Computed values

1. triclinic BaAu₂SnSeS₃ in P1: r2SCAN and r2SCAN+rVV10 electronic contribution to the dielectric constant 6.58, ionic dielectric constant 5.46, index of refraction (n) 2.56, optical birefringence 0.346, sub-bandgap reflectance 0.193, electronic contribution to the polarizability 33.1 Å³ per formula unit
2. NiV2Te2O10 in P-1: r2SCAN+U and HSE06 electronic contribution to the dielectric constant 5.26, ionic dielectric constant 17.0, index of refraction (n) 2.29, optical birefringence 0.282, sub-bandgap reflectance 0.154, electronic contribution to the polarizability 25.0 Å³ per formula unit